DFT results

Crystal	System	Functional	Remark	Result
amorphous In2O3 (a-In2O3)	O atom (bonded to 4 In at 2.11 to 2.35 Å), quenched structure 4, no defects	HSE06 on r2SCAN geometries	such values missed their lab check; a learned potential made the glass	¹⁷O NMR quadrupolar coupling parameter C_Q 3.31 MHz
bare, unpassivated (0001) surface of the α polymorph of Al2O3	surface O atom (bonded to 2 Al, and to Si of the adsorbate; 0.3 Å above the adsorbate-free surface's top heavy atom) beside intact adsorbed SiF4, θ = 0.73 nm⁻²	r2SCAN on r2SCAN+rVV10 geometries	partly dissociated, with a bond stretched by over 18%; a bond of the surface opens	Q_Bader of O (ground state) -1.65 e; q_Bader(O) with the core hole (hole charge included) -0.95 e
CpIr(C2H4)2/SiH2I2 thermal ALD process for IrSi on Si-terminated IrSi(011) (b < a < c)	doses: 10 Pa for 2 s then 100 Pa for 10 s, with 5 s purges	a mean-field microkinetic model on rev-vdW-DF2 (worse than guessing on published processes)	this model missed its lab check; growth from the precursor alone may be false; the model has no sink for the precursor's carbon, so any that stays limits growth; some by-products' volatility is assumed; no growth of IrSi, with solid SiC favoured; that may be false, as this functional puts deposition too far uphill	net growth per cycle of iridium at a deposition temperature of 100 °C 0.00 atoms/nm²; net growth per cycle of silicon at a deposition temperature of 100 °C 0.00 atoms/nm²; net growth per cycle of iridium at a deposition temperature of 200 °C 0.00 atoms/nm²; net growth per cycle of silicon at a deposition temperature of 200 °C 0.00 atoms/nm²
gas-phase electron-impact dissociative ionization e + SiH3(OAc) → SiH2(OAc)⁺ + H + 2e	-	CCSD(T)//ωB97X-D3(BJ)	not checked against measurements	thermochemical onset at 0 K 9.99 eV
gas-phase silylation Ru(CH3)Cp(CO)2 + Si2H6 → Ru(SiH3)Cp(CO)2 + SiH3CH3	-	ωB97X-D3(BJ)	-	singlet TS entropy relative to isolated reactants (T = 298 K, p = 1 bar) -186.2 J/(mol K); ZPE correction to the singlet barrier height measured from the isolated reactants 8.6 kJ/mol
α-gallium mononitride	(V_N–V_Ga) defect complex, charge -2, atom: Ga with 3 N at 1.96 to 1.99 Å, 1.8 Å from the defect	HSE06 ΔSCF on r2SCAN geometries	such values missed their lab check, which had only other elements	E_B(Ga 2p) − E_B(Ga 2p, perfect crystal) -0.44 eV
methyl-functionalized amorphous SiO2 (model of SiOCH) with 2.8 Si-CH3/nm² and 1.4 OH/nm²	MoCl5 adsorbed, 1.45 nm² surface unit cell, gas-phase pressure of 10 Pa	transition-state theory on r2SCAN+rVV10	not checked against measurements; one patch of a glass that a learned potential made; the slab may have a lower form	lg θ_eq for molecular adsorption at 250 °C, with no reactions considered -6.7
amorphous mixed oxide of indium, gallium and zinc in the atomic proportions 3:1:2	O atom (bonded to 1 Ga and 3 Zn; 3.10 Å from the defect) at an O vacancy holding one H (charge +1; as H on metal; the missing O was bonded to 1 In, 1 Ga and 2 Zn; nearest metals Ga at 1.7 Å, In at 2.2 Å, Zn at 2.9 Å, Zn at 3.0 Å and Zn at 3.0 Å)	LAK on r2SCAN geometries	such values missed their lab check; a learned potential made the glass; includes a lasting rearrangement of the glass	¹⁷O NMR quadrupolar coupling parameter C_Q -3.10 MHz
amorphous Ta2O5 with 4.7 OH per nm²	tricarbonyl(trimethylenemethane)ruthenium adsorbed on a full inhibitor layer of acetylacetone (enol) (bound by Hacac + OH* → C5H7O2* + H2O; 3.1 per nm²), less one molecule per cell,, 1.27 nm² cell	transition-state theory on r2SCAN+rVV10	not checked against measurements; one patch of a glass that a learned potential made; the slab has a lower form; with estimated vibrations	E_a(molecular desorption, 250 °C) in the Arrhenius rate law 0.76 eV; log10 of the frequency factor for molecular desorption in s⁻¹ at 250 °C 17.6; log10 of the first-order rate constant for molecular desorption in s⁻¹ at 150 °C 8.5; log10 of the first-order rate constant for molecular desorption in s⁻¹ at 250 °C 10.3; log10 of the first-order rate constant for molecular desorption in s⁻¹ at 350 °C 11.4
bare Cu(111) versus amorphous SiO2 with 4.1 OH per nm²	initial uptake of trichloro(cyclopentadienyl)hafnium after the inhibitor bis(dimethylamino)dimethylsilane (100 Pa; a layer with a one-molecule gap in each cell wherever it stays), precursor at 10 Pa	transition-state theory on optB88-vdW//r2SCAN+rVV10 (no better than guessing on published processes)	r2SCAN+rVV10 missed its lab check on sticking probabilities; first steps on ideal surfaces, not a film's selectivity; one patch of a glass that a learned potential made; the limits are for a further step that takes 1 s or no time; the slab has a lower form; this approach missed its lab check on selectivity; uptake on SiO2 may be too high	lower bound on log10 of the ratio of uptake rates, Cu(111) to SiO2, at 150 °C -6.8; lower bound on log10 of the ratio of uptake rates, Cu(111) to SiO2, at 250 °C -7.8; lower bound on log10 of the ratio of uptake rates, Cu(111) to SiO2, at 350 °C -8.6; upper limit of the log10 uptake-rate ratio Cu(111)/SiO2 at 150 °C 2.1; upper limit of the log10 uptake-rate ratio Cu(111)/SiO2 at 250 °C 2.5; upper limit of the log10 uptake-rate ratio Cu(111)/SiO2 at 350 °C 2.3
amorphous InGaZnO4 of low density (5.53 g/cm³)	O atom (bonded to 1 Ga and 2 Zn; 3.63 Å from the defect) at interstitial H (charge +1; as a hydroxyl; nearest metals In at 2.5 Å, Zn at 2.6 Å, Zn at 2.8 Å, Ga at 2.9 Å and Zn at 3.2 Å)	HSE06 on r2SCAN geometries	such values missed their lab check; a learned potential made the glass	¹⁷O NMR quadrupolar coupling parameter C_Q 5.67 MHz
I⁻ + SiI2 dissociation channel of isolated SiI3⁻	-	ωB97M-V//ωB97X-D3(BJ)	not checked against measurements	dissociation energy at 0 K 1.81 eV